Calculated properties

Compound; Symmetry; Case; Theory; Remark; Result
rutile GeO2; #136; Tc substitutional on Ge, net spin 2 μB at charge +1 and 3 μB at charge 0; HISS; such values missed their lab check; "Eem for electron capture at q = +1 (vertical, if radiative) 2.51 eV; vertical absorption energy for exciting an electron from the defect at charge 0 to the conduction band 4.48 eV; vertical luminescence energy for valence-band hole capture, initial defect charge 0 0.56 eV; vertical photoionization energy for hole emission from charge state +1 2.53 eV"
beta-Ga2O3; -; Na substitutional on Ga, on the Ga site with 6 O neighbours at a mean 2.00 Å, net spin 2 μB at charge +2 and 1 μB at charge +1; DD-r²SCAN; such values missed their lab check; "Eem for electron capture at q = +2 (vertical, if radiative) 2.91 eV; vertical absorption energy for exciting an electron from the defect at charge +1 to the conduction band 5.42 eV"
monoclinic HfO2; -; vacancy–Al defect pair (Va_O–Al_Hf), on the O site with 3 Hf neighbours at a mean 2.08 Å, net spin 1 μB at charge 0 and 0 μB at charge -1, in a metastable form at charge -1; DD-r²SCAN; such values missed their lab check; "Eem for electron capture at q = 0 (vertical, if radiative) 0.23 eV; vertical absorption energy for exciting an electron from the defect at charge -1 to the conduction band 2.26 eV"
Si-I; -; Te–Al defect pair (Te_Si–Al_Si), net spin 0 μB at charge +1 and 1 μB at charge 0; DD-r²SCAN; "depends on the cell's size; such values missed their lab check"; "Eem for electron capture at q = +1 (vertical, if radiative) 0.11 eV; vertical absorption energy for exciting an electron from the defect at charge 0 to the conduction band 0.17 eV; vertical luminescence energy for valence-band hole capture, initial defect charge 0 0.97 eV; vertical photoionization energy for hole emission from charge state +1 1.04 eV"
rutile TiO2; #136; Mo substitutional on Ti, net spin 0 μB at charge +2 and 1 μB at charge +1; DD-r²SCAN; "depends on the cell's size; the host also self-traps holes; such values missed their lab check"; "vertical luminescence energy for valence-band hole capture, initial defect charge +1 1.18 eV; vertical photoionization energy for hole emission from charge state +2 3.27 eV"
3C-SiC; F-43m; vanadium (V, which isn't a vacancy) on Si's site, net spin 1 μB at charge 0 and 2 μB at charge -1; HISS; such values missed their lab check; "Eem for electron capture at q = 0 (vertical, if radiative) 0.22 eV; vertical absorption energy for exciting an electron from the defect at charge -1 to the conduction band 1.06 eV; vertical luminescence energy for valence-band hole capture, initial defect charge -1 1.69 eV; vertical photoionization energy for hole emission from charge state 0 2.53 eV"
ordered Hf0.5Zr0.5O2; #7; native O interstitial, net spin 1 μB at charge -1 and 0 μB at charge -2; DFT-HSE06; "one charge is never the lowest (negative U); the host also self-traps holes; such energies were too low in their lab check"; "vertical luminescence energy for valence-band hole capture, initial defect charge -2 0.29 eV; vertical photoionization energy for hole emission from charge state -1 3.60 eV"
zinc blende ZnSe; #216; Au substitutional on Zn, net spin 2 μB at charge +1 and 1 μB at charge 0; DD-r²SCAN; such values missed their lab check; "Eem for electron capture at q = +1 (vertical, if radiative) 2.35 eV; vertical photoionization energy for hole emission from charge state +1 0.46 eV"
zinc blende GaSb; #216; antisite Sb on the Ga sublattice, net spin 0 μB at charge +2 and 1 μB at charge +1; DFT-r2SCAN; such energies were too low in their lab check; "Eem for electron capture at q = +2 (vertical, if radiative) 0.21 eV; vertical absorption energy for exciting an electron from the defect at charge +1 to the conduction band 0.37 eV; vertical luminescence energy for valence-band hole capture, initial defect charge +1 0.06 eV; vertical photoionization energy for hole emission from charge state +2 0.21 eV"
cubic Y2O3; Ia-3; Ni on Y's site, on the Y site with 6 O neighbours at a mean 2.28 Å, net spin 1 μB at charge -2 and 0 μB at charge -3, in a metastable form at charge -2; DFT-HSE06; "it has rearranged away from the named sites; the host also self-traps holes; such energies were too low in their lab check"; vertical luminescence energy for valence-band hole capture, initial defect charge -3 4.06 eV
monoclinic ZrO2; #14; native Zr interstitial, net spin 1 μB at charge +3 and 0 μB at charge +2; DFT-HSE06; such energies were too low in their lab check; "Eem for electron capture at q = +3 (vertical, if radiative) 0.91 eV; vertical absorption energy for exciting an electron from the defect at charge +2 to the conduction band 2.41 eV"
cubic diamond (C); -; Cd substitutional, net spin 2 μB at charge 0 and 1 μB at charge -1; HISS; such values missed their lab check; "Eem for electron capture at q = 0 (vertical, if radiative) 3.03 eV; vertical absorption energy for exciting an electron from the defect at charge -1 to the conduction band 3.31 eV; vertical luminescence energy for valence-band hole capture, initial defect charge -1 2.71 eV; vertical photoionization energy for hole emission from charge state 0 2.99 eV"
HfSiO4; #141; Sn substitutional on Hf, net spin 1 μB at charge -1 and 0 μB at charge -2; DFT-r2SCAN; "one charge is never the lowest (negative U); such energies were too low in their lab check"; "Eem for electron capture at q = -1 (vertical, if radiative) 0.44 eV; vertical absorption energy for exciting an electron from the defect at charge -2 to the conduction band 2.86 eV; vertical luminescence energy for valence-band hole capture, initial defect charge -2 3.13 eV; vertical photoionization energy for hole emission from charge state -1 5.56 eV"
corundum (Al2O3); -; Na substitutional on Al, net spin 1 μB at charge -1 and 0 μB at charge -2; DFT-r2SCAN; "less sure for a partly filled level; such energies were too low in their lab check"; "Eem for electron capture at q = -1 (vertical, if radiative) 5.60 eV; vertical absorption energy for exciting an electron from the defect at charge -2 to the conduction band 6.79 eV; vertical luminescence energy for valence-band hole capture, initial defect charge -2 0.36 eV; vertical photoionization energy for hole emission from charge state -1 1.55 eV"
α-quartz SiO2; #154; Ge–C defect pair (Ge_Si–C_Si), net spin 1 μB at charge +1 and 0 μB at charge 0; DD-r²SCAN; such values missed their lab check; "Eem for electron capture at q = +1 (vertical, if radiative) 4.84 eV; vertical absorption energy for exciting an electron from the defect at charge 0 to the conduction band 10.41 eV; vertical luminescence energy for valence-band hole capture, initial defect charge 0 0.17 eV; vertical photoionization energy for hole emission from charge state +1 5.74 eV"
ZB GaAs; -; Mo substitutional on Ga, net spin 2 μB at charge +1 and 1 μB at charge 0; HISS; "the spin is unsure; such values missed their lab check"; "Eem for electron capture at q = +1 (vertical, if radiative) 0.73 eV; vertical absorption energy for exciting an electron from the defect at charge 0 to the conduction band 0.88 eV; vertical luminescence energy for valence-band hole capture, initial defect charge 0 0.83 eV; vertical photoionization energy for hole emission from charge state +1 0.99 eV"
wurtzite AlN; -; Tc substitutional on Al, net spin 0 μB at charge 0 and 1 μB at charge -1, in a metastable form at charge -1; DD-r²SCAN; "a lower electronic state was found; such values missed their lab check"; "Eem for electron capture at q = 0 (vertical, if radiative) 1.12 eV; vertical absorption energy for exciting an electron from the defect at charge -1 to the conduction band 2.79 eV; vertical luminescence energy for valence-band hole capture, initial defect charge -1 3.86 eV; vertical photoionization energy for hole emission from charge state 0 5.52 eV"
cassiterite (SnO2); -; Os substitutional on Sn, net spin 1 μB at charge +3 and 0 μB at charge +2; DFT-HSE06; such energies were too low in their lab check; "Eem for electron capture at q = +3 (vertical, if radiative) 1.99 eV; vertical photoionization energy for hole emission from charge state +3 0.87 eV"
zinc blende Si0.5Ge0.5; -; vacancy–P defect pair (Va_Si–P_Si), an ordered alloy, net spin 1 μB at charge 0 and 2 μB at charge -1; HISS; "the spin is unsure; the same atoms are lower as another defect; such values missed their lab check"; "Eem for electron capture at q = 0 (vertical, if radiative) 0.45 eV; vertical absorption energy for exciting an electron from the defect at charge -1 to the conduction band 0.81 eV; vertical luminescence energy for valence-band hole capture, initial defect charge -1 0.54 eV; vertical photoionization energy for hole emission from charge state 0 0.90 eV"
β-Si3N4; #176; vacancy–Ti defect pair (Va_N–Ti_Si), on the N site with 3 Si neighbours at a mean 1.73 Å, net spin 0 μB at charge +3 and 1 μB at charge +2, in a metastable form at charge +2; HISS; "it has rearranged away from the named sites; one charge is never the lowest (negative U); such values missed their lab check"; "Eem for electron capture at q = +3 (vertical, if radiative) 4.40 eV; vertical absorption energy for exciting an electron from the defect at charge +2 to the conduction band 5.95 eV; vertical luminescence energy for valence-band hole capture, initial defect charge +2 0.67 eV; vertical photoionization energy for hole emission from charge state +3 2.22 eV"
wurtzite GaN; -; vacancy–Si defect pair (Va_Ga–Si_Ga), net spin 2 μB at charge 0 and 1 μB at charge -1; DD-r²SCAN; "the spin is unsure; such values missed their lab check"; "Eem for electron capture at q = 0 (vertical, if radiative) 1.27 eV; vertical absorption energy for exciting an electron from the defect at charge -1 to the conduction band 2.50 eV; vertical luminescence energy for valence-band hole capture, initial defect charge -1 1.19 eV; vertical photoionization energy for hole emission from charge state 0 2.42 eV"
MgO; #225; Os substitutional on Mg, net spin 2 μB at charge +2 and 1 μB at charge +1; HISS; such values missed their lab check; "Eem for electron capture at q = +2 (vertical, if radiative) 3.51 eV; vertical absorption energy for exciting an electron from the defect at charge +1 to the conduction band 6.01 eV; vertical luminescence energy for valence-band hole capture, initial defect charge +1 1.80 eV; vertical photoionization energy for hole emission from charge state +2 4.30 eV"